First-principles data

1. Y4Ga2O (I4/mmm), (100) surface, 11.2 Å film: r2SCAN mean NN distance 2.611 Å, geometric slab thickness excluding atomic radii 9.648 Å, shortest interatomic distance 2.255 Å
2. Sc₂Cu₂Sn intermetallic (No. 65), (110) slab, 7.9 Å thin film: HSE06 (remark: doubtful: it includes the strain energy of another functional's geometry) surface formation energy 1.48 J/m2